Task: estimate the DFT-HSE06 result for an interstitial Na atom in α-As2Se3 (remark: this charge state isn't settled).
Answer: nearest-neighbor Na-As distance (charge state -1) 2.76 Å

Q: What does DFT-HSE06 give for a Na substitutional on In in zinc-blende InAs (remark: this charge state isn't settled)?
A: The nearest-neighbor Na-As distance (charge state 0) is 2.79 Å, the off-centre displacement of the Na atom at charge 0 is 0.65 Å, the nearest-neighbor Na-As distance (charge state -1) is 2.69 Å and the off-centre displacement of the Na atom at charge -1 is 0.54 Å.